hybrid DFT (HSE06) predicts that an O vacancy near the interface of amorphous Al2O3 on β-Ga2O3(-201) (1.0 Å into the amorphous Al2O3 from interface 2, at a site bonded to 3 Al) (remark: one site in one model; one charge is only metastable; a lower structure may be missing; this method missed its lab check; includes rebonding) has a vertical level above valence band of β-Ga2O3 (charge +1 to +2) of 2.75 eV, a relaxation energy after the vertical transition (charge +1 to +2) of 2.30 eV and a mass-weighted displacement ΔQ between the charge states (+2/+1) of 8.2 amu^½ Å.